Computed values

DFT-r2SCAN predicts that an O atom (bonded to 1 Ga and 2 Zn; 3.76 Å from the defect) at an O vacancy holding one H (charge +1; as H on metal; the missing O was bonded to 1 Ga and 2 Zn; nearest metals Ga at 1.7 Å, Zn at 1.9 Å, Zn at 3.3 Å, Zn at 3.3 Å and Ga at 3.3 Å) in amorphous Ga-Zn oxide (Ga:Zn = 1:2) (remark: such values missed their lab check; a learned potential made the glass) has a quadrupole coupling C_Q of ¹⁷O of 4.93 MHz and a field-gradient asymmetry η of 0.89.

r2SCAN-D4/SMD//B3LYP-D4 with no outer waters gives the aqueous conversion of [Ce(C6H6NO6)(H2O)5] (distorted capped square antiprismatic, doublet, ligand bound by 1 amine N and 3 carboxyl O) to [Ce(C6H6NO6)(H2O)4] (dodecahedral, doublet, ligand bound by 1 amine N and 3 carboxyl O) (balanced by liquid water; ligand, in any protonation state: nitrilotriacetate) (remark: not checked against measurements; Ce's f orbital was held fixed, which can move it by several kJ/mol) a standard Gibbs energy change at 25 °C of 1.4 kJ/mol.

PBEsol on HSE06 geometries predicts that substitutional vanadium on the In site in bixbyite In₂O₃ (charge +1, spin 1/2, on the In site with 6 O at a mean 2.19 Å, about C2 symmetry, nucleus: In with 6 O at 2.11 to 2.38 Å, 3.39 Å from the atom with the most spin, mean of 2 alike) (remark: the isotropic part lacks core polarization) has an isotropic ¹¹⁵In hyperfine coupling a of 47.2 MHz and an axial ¹¹⁵In hyperfine coupling b (A∥ = a + 2b) of 0.41 MHz.

PBEsol ΔSCF on r2SCAN geometries gives an interstitial H atom complexed with substitutional Cl on the S site (Hᵢ–Cl(S)) in zinc-blende ZnS in F-43m (charge 0, atom: S with 4 Zn at 2.31 to 2.33 Å, 2.9 Å from the defect) (remark: such values missed their lab check, which had only other elements) a core-level S 2p binding-energy shift (relative to the perfect crystal) of -0.14 eV.

DFT-r2SCAN gives an O atom (bonded to 3 In and 1 Ga; 3.35 Å from the defect) at interstitial H (charge +1; as a hydroxyl; nearest metals In at 2.5 Å, In at 2.6 Å, In at 2.8 Å, Ga at 2.8 Å and In at 3.1 Å) in non-crystalline In-Ga oxide of metal composition In:Ga = 2:1 (remark: not checked against measurements; a learned potential made the glass; without the cell's charged background, about 0.2 eV higher per unit of positive charge; with the core hole its sign may differ) an initial-state O 1s binding-energy shift (relative to its element's mean in the defect-free film) of 0.13 eV and an initial-state O 1s binding-energy shift (relative to the same atom without the defect) of 0.09 eV.

CCSD(T)//ωB97X-D3(BJ) gives the vapor-phase oxidative addition (OA) step MoCl₄ + Cl₂ → MoCl₆ (remark: the same calculation in ωB97M-V missed its lab check on activation energies; its basis overbinds saddles with such heavy atoms, so the barrier is probably too low) an activation enthalpy at 298 K (from separated reactants, triplet path) of 87.7 kJ/mol.

r2SCAN+rVV10 on rescaled rev-vdW-DF2 geometries gives subsurface interstitial H under the Ru(10-10) surface (the most weakly bound atom of an adsorbed layer of 14.4 H atoms/nm² (10 per cell), with the others left on the surface, most stable site 2.15 to 4.3 Å deep) (remark: the same calculation in rev-vdW-DF2 missed its lab check on pure metals) an energy relative to H on the surface of 0.73 eV.

PBEsol on HSE06 geometries gives an interstitial Na atom complexed with substitutional Ge on the Si site (Naᵢ–Ge(Si)) in low quartz (SiO₂) (charge 0, spin 1/2, about C1 symmetry, nucleus: Na with 6 O at 2.19 to 2.41 Å, part of the defect, 2.76 Å from the atom with the most spin) (remark: this charge is never the stable one; the isotropic part lacks core polarization) an isotropic ²³Na hyperfine coupling a of 3.43 MHz and an axial ²³Na hyperfine coupling b (A∥ = a + 2b) of 0.42 MHz.